Simulation summary

compound; symmetry; case; theory; remark; result
W2NiPt; Pmm2, #25; at p = 2 GPa; HSE; -; "density of states within about 0.2 eV of the Fermi level 0.466 states/eV per atom; mean Fermi velocity 5.200 10⁵ m/s"
Ni7Co; R-3m; -; LDA; -; "density of states within about 0.2 eV of the Fermi level 1.756 states/eV per atom; spin polarisation near the Fermi level -63.11 %; largest spin moment on one atom 1.793 μB"
RbIn2TiCl6; R3, #146; -; GGA-PBEsol; -; "density of states within about 0.2 eV of the Fermi level 0.668 states/eV per atom; spin polarisation near the Fermi level 100 %; largest spin moment on one atom 0.872 μB"
V4SnC2Se; P-6m2; -; GGA-PBEsol; -; density of states within about 0.2 eV of the Fermi level 0.734 states/eV per atom
silicon monoselenide; Cm, #8; lattice parameters set to SiTe values; rVV10; -; density of states within about 0.2 eV of the Fermi level 0.063 states/eV per atom
Fe3Pt2Ni; C2/m, #12; at p = 9 GPa; HSE12s; -; "density of states within about 0.2 eV of the Fermi level 0.349 states/eV per atom; spin polarisation near the Fermi level -39.40 %; largest spin moment on one atom 3.511 μB"
Hf4Ti2SiGe3; Amm2, #38; +2.4% uniaxial strain parallel to [100]; LDA; -; density of states within about 0.2 eV of the Fermi level 0.947 states/eV per atom
Zr2Ni7; C2/m; -; r²SCAN; -; density of states within about 0.2 eV of the Fermi level 0.803 states/eV per atom
Ca3Ag2Ga; P4/mmm, #123; biaxially strained by -2% in the (100) plane; GGA-PBEsol; -; "density of states within about 0.2 eV of the Fermi level 0.620 states/eV per atom; mean in-plane stress, positive in tension -1.459 GPa"
ZrSeTe; P3m1, #156; biaxially strained by +2.4% in the (0001) plane; rev-vdW-DF2; -; "density of states within about 0.2 eV of the Fermi level 0.243 states/eV per atom; energy relative to the unstrained cell 9.959 meV/atom; mean in-plane stress, positive in tension 2.220 GPa"
PuAl2; Fd-3m; -; HISS; "not the ground state; doubtful: the average over energy may be far from the value at the Fermi level itself, and can even change the other way"; density of states within about 0.2 eV of the Fermi level 1.190 states/eV per atom
Ti3S4SeTe; P3m1, #156; at p = 4 GPa; TASK; -; density of states within about 0.2 eV of the Fermi level 0.267 states/eV per atom
Ca8Co; Fm-3m, #225; -; GGA-PBEsol; doubtful; density of states within about 0.2 eV of the Fermi level 0.779 states/eV per atom
beta-Cr2N; P-31m; +3% uniaxial strain along [1-100]; r²SCAN; -; "density of states within about 0.2 eV of the Fermi level 0.982 states/eV per atom; energy relative to the unstrained cell 8.572 meV/atom; uniaxial stress, positive in tension 9.954 GPa"
MgLa2FeS6; R-3, #148; -; GGA-PBEsol; -; "density of states within about 0.2 eV of the Fermi level 0.611 states/eV per atom; spin polarisation near the Fermi level -76.21 %; largest spin moment on one atom 1.514 μB"
hexagonal ditungsten trinitride; -; uniaxial strain ∥ [0001]: +3.6%, transverse dimensions constant; HISS+SOC; -; density of states within about 0.2 eV of the Fermi level 0.273 states/eV per atom
YbAg2; Fd-3m, #227; -; r²SCAN-L; -; density of states within about 0.2 eV of the Fermi level 0.626 states/eV per atom
TiAg; Pm-3m, #221; lattice parameters set to TiCo values; WC; -; "density of states within about 0.2 eV of the Fermi level 1.526 states/eV per atom; mean Fermi velocity 2.864 10⁵ m/s"
YCu2Sn2; P4/nmm; -; rMS-RPBEl; -; density of states within about 0.2 eV of the Fermi level 0.312 states/eV per atom
FeAlSi2; Cmcm; +3% uniaxial strain along [001]; vdW-DF3-opt2; -; density of states within about 0.2 eV of the Fermi level 0.370 states/eV per atom
ZrCoNiCu; Pmmm; on the lattice of TiCoNiCu; GGA-PBEsol; -; "density of states within about 0.2 eV of the Fermi level 0.189 states/eV per atom; mean Fermi velocity 3.930 10⁵ m/s; shear modulus (Hill average) 120.7 GPa; Young's modulus (Hill average) 318.8 GPa; largest spin moment on one atom 0.000 μB; Poisson's ratio (Hill average) 0.320"
NbGe2O6; P-31m, #162; -; GGA-PBEsol; doubtful: a missing or small moment may come from starting with too little spin, or none; "density of states within about 0.2 eV of the Fermi level 0.331 states/eV per atom; shear modulus (Hill average) 121.4 GPa; Young's modulus (Hill average) 310.5 GPa; elastic constant C11 399.8 GPa; elastic constant C12 172.7 GPa; elastic constant C13 162.6 GPa"
In2Al2PSb3; P4mm, #99; -; GGA-PBEsol; -; density of states within about 0.2 eV of the Fermi level 0.453 states/eV per atom
CuInSn; C2/m, #12; lattice parameters set to AuInSn values; GGA-PBEsol; -; density of states within about 0.2 eV of the Fermi level 0.473 states/eV per atom